Simulation summary

Within LAK on r2SCAN geometries, an O atom (bonded to 3 Ga at 1.84 to 1.88 Å) in non-crystalline In–Ga–Zn oxide with [In]:[Ga]:[Zn] = 1:4:1 (defect-free, melt-quenched sample 5) (remark: such values missed their lab check; a learned potential made the glass) is found to have a ¹⁷O quadrupolar coupling constant C_Q of 5.04 MHz.
Within LAK on r2SCAN geometries, an O atom (bonded to 1 In and 2 Ga at 1.83 to 2.12 Å) in non-crystalline In–Ga–Zn oxide with [In]:[Ga]:[Zn] = 4:1:1 (defect-free, melt-quenched sample 5) (remark: such values missed their lab check; a learned potential made the glass) is found to have a ¹⁷O quadrupolar coupling constant C_Q of 3.60 MHz.